DFT results

[r2SCAN] CuAu4ZnAl2 (R-3m): width of hyperbolic range = 0.00 eV, mean interband ε2 from 800 to 2500 nm = 13
[r2SCAN+rVV10 shifted to the HSE06 gap] C30H26N4S4 (P-1): onset of direct absorption at 1 per μm = 4.03 eV, calculated onset above band gap = 0.10 eV, onset of direct absorption at 10 per μm = 4.10 eV, direct absorption at 589 nm = 0.00 per μm, efficiency of an ideal solar cell 0.5 μm thick by direct absorption = 0.0 %